Simulation summary

a-SiO2 (4.1 OH/nm²), reaction [C2F3O2]* + Ru(tmm)(CO)3 → [C2F3O2]Ru(tmm)(CO)2* + CO (Ru(tmm)(CO)3 = tricarbonyl(trimethylenemethane)ruthenium) at a full inhibitor layer of CF3COOH (bound by CF3COOH + OH* → C2O2F3* + H2O; 3.4 per nm²), less one molecule per cell,, 1.45 nm² supercell, gas pressure 10 Pa by transition-state theory on HSE06-D3(BJ)//r2SCAN+rVV10 (remark: not checked against measurements; an unconfirmed saddle; one patch of a glass that a learned potential made; the slab has a lower form; with estimated vibrations) → common logarithm of the net per-site reaction rate in s⁻¹ at 150 °C, competition from other reactions ignored -16.7, common logarithm of the net per-site reaction rate in s⁻¹ at 250 °C, competition from other reactions ignored -13.8, common logarithm of the net per-site reaction rate in s⁻¹ at 350 °C, competition from other reactions ignored -11.8